{"compound": "YCoC2", "space_group": "#38", "method": "DFT (PBE)", "volume per atom [A^3/atom]": 12.0}
{"compound": "Nb2Se3Te", "space_group": "#156", "system": "Se-site Sb (site 1 of 3), doped with 8.33% antimony and biaxially strained by +1% in the (0001) plane", "method": "PBE+D3(BJ)", "a [Å]": 3.507, "c [Å]": 12.33, "mean distance between the dopant and its 3 nearest neighbours [Å]": 2.816, "relative change in volume per atom [%]": -0.598}
{"compound": "AgAu2", "space_group": "#71", "system": "Au-site Ga, doped with 25% gallium", "method": "PBE+D3(BJ)", "electronic density of states near the Fermi level (within about 0.4 eV) [states/eV per atom]": 0.287}
{"compound": "TiPt7Si8", "space_group": "#6", "system": "neutral Ti on the Pt site (site 3 of 7), 32 atoms per supercell, pure elements as reference", "method": "SevenNet-l3i5 (machine-learned potential)", "ΔEf [eV]": 0.19}
{"compound": "Ta2GaC MAX phase", "system": "(10-10) surface plane, 10.7-Å-thick slab", "method": "DFT (PBEsol)", "electronic density of states near the Fermi level (within about 0.2 eV) [states/eV per atom]": 0.488}
{"compound": "Ni3Ge2", "space_group": "P-6m2", "system": "(11-20) surface, 5.8 Å film", "method": "PET-OMat-S (machine-learned potential)", "surface formation energy [J m-2]": 1.22}
{"compound": "HfZr2Ti2N5", "space_group": "#166", "method": "revTPSS", "remark": "doubtful: it includes the strain energy of another functional's geometry", "formation energy from the elements [eV atom⁻¹]": -1.81}
{"compound": "RuNiAl2", "space_group": "#123", "system": "(110) surface plane, 6.3-Å-thick slab", "method": "DFT (PBE)", "theoretical Eg [eV]": 0.00}
{"compound": "Ga2Al2As3P", "space_group": "#42", "method": "r2SCAN meta-GGA", "volume per atom [A^3/atom]": 22.2}
{"compound": "Ge2Si5", "space_group": "Imm2", "system": "neutral Si interstitial, 28-atom cell, Si-rich", "method": "DFT (PBEsol)", "ΔEf [eV]": 3.17}
{"compound": "CdZnSe2", "space_group": "#156", "system": "Se-site Bi (next to 3 Cd and 1 Zn), 1-in-16 replacement", "method": "r2SCAN meta-GGA", "ΔE_sub [eV]": 2.89}
{"compound": "Sr2ZrTiO6", "space_group": "#87", "method": "DFT (PBEsol)", "static relative permittivity": 74.0}
{"compound": "Zr2TiC3", "space_group": "#71", "system": "(001) surface plane, 19.5-Å-thick slab", "method": "DFT (PBEsol)", "remark": "doubtful: it includes the strain energy of another functional's geometry", "surface formation energy [J m-2]": 3.42}
{"compound": "V3B2", "space_group": "#127", "system": "vanadium-site Ta (6-fold site), 1-in-18 replacement", "method": "MACE-MPA-0 (machine-learned potential)", "ΔE_sub [eV]": 0.26}
{"compound": "Cu4Br3Cl", "space_group": "P-43m", "method": "PET-OMAD-S+D3(BJ) (machine-learned potential)", "polycrystalline shear modulus in the Voigt-Reuss-Hill approximation [GPa]": 9.63, "isotropic Young's modulus in the Voigt–Reuss–Hill (VRH) scheme [GPa]": 27.49, "maximum phonon frequency at Γ (simulation cell) [cm^-1]": 247.9, "mixing enthalpy with respect to F-43m CuCl and F-43m CuBr [meV atom⁻¹]": 2.054, "Poisson's ratio (Voigt–Reuss–Hill average)": 0.427, "longitudinal sound velocity vl (polycrystalline) [km s⁻¹]": 3.734}
{"compound": "CoNi2Si6", "space_group": "I4/mmm", "system": "(100) surface, 3.8 Å film", "method": "DFT (PBE)", "mean distance to the closest neighbouring atom [Å]": 2.278, "z_max − z_min of the slab's atomic positions [Å]": 2.822, "minimum nearest-neighbour distance [Å]": 2.216}